When the reaction Ru(dmbd)* + O* → Ru(CH3C(CH)C(CH2)CH3)* + OH* on Ru(0001) (dmbd: 2,3-dimethylbutadiene) is calculated with RPBE//rev-vdW-DF2, the activation energy Ea (reference: reactants adsorbed separately) is 1.65 eV.
We ran RPBE//rev-vdW-DF2 on the reaction Zn(C2H5)2* + MoO2F2* → Zn(C2H5)2F* + MoO2F* on Mo(110) (remark: a lower path, on which other bonds change too, may exist; only an estimate, as no saddle converged) and found that its activation energy Ea (reference: reactants adsorbed separately) is 0.79 eV.
We ran RPBE//rev-vdW-DF2 on *IrH(CO)3 + *H → *Ir(CO)3 + *H2 on Ir(111) (remark: a lower path, on which other bonds change too, may exist) and found that its activation energy Ea (reference: reactants adsorbed separately) is 0.95 eV.
When the reaction Rh(acac)* + O* → Rh(CH3C(O)CHC(CH2)O)* + OH* on Rh(211) (acac: acetylacetonate) is calculated with optB88-vdW//rev-vdW-DF2 (remark: the same calculation in rev-vdW-DF2 missed its lab check), the activation energy Ea (reference: reactants adsorbed separately) is 1.18 eV.